First-principles data

* fluorinated monoclinic HfO2(001), with 7.6 bridging F per nm², F atom (bonded to Mo; F-Mo 1.80 Å; one of 2 alike) of intact adsorbed MoF6, coverage 0.95 per nm²: r2SCAN+rVV10 (remark: one of several forms of this termination; the surface is metastable, as it has a lower form; partly dissociated, with a bond stretched by over 18%; at best metastable, as a reacted form is lower) height above the adsorbate-free surface's top heavy atom 2.4 Å
* OH/H-terminated Si(100)-(2×1) (one of each per dimer, all OH on the same side of the dimer row), F atom (bonded to Ta; F-Ta 1.90 Å; one of 4 alike) of intact adsorbed TaF5, adsorbate coverage of 0.85 per nm²: r2SCAN+rVV10 (remark: the surface is metastable, as it has a lower form) height above the adsorbate-free surface's top heavy atom 0.0 Å
* hydroxylated (0001) surface of hexagonal La₂O₃ with 10.0 OH groups per nm², N atom (in C6H18N3Ta; bonded to 2 C and Ta; N-C 1.44 Å, N-Ta 2.08 Å; one of 2 alike) of the adsorbed product of the step O-H* + O-Ta(NMe2)4* → (O)2Ta(NMe2)3* + HNMe2 (earlier: Ta(NMe2)5 binds at O-H and loses NMe2 as HNMe2), adsorbate coverage of 0.83 per nm²: r2SCAN+rVV10 (remark: one of several forms of this termination; the surface is metastable, as it has a lower form; the product may have lower forms) height above the adsorbate-free surface's top heavy atom 2.6 Å
* clean (10-10) surface of AlN, Cl atom (in Cl3Ti; bonded to Ti, and to Al of the surface; Cl-Ti 2.55 Å, Cl-surface Al 2.26 Å) of the adsorbed product of the step TiCl4 → TiCl3* + Cl*, adsorbate coverage of 1.08 per nm²: r2SCAN+rVV10 (remark: the product may have lower forms) height above the adsorbate-free surface's top heavy atom 2.1 Å